Calculated properties

Sn3PS4Cl3 in R3 by r²SCAN+rVV10 => atomic volume 29.6 Å³ per atom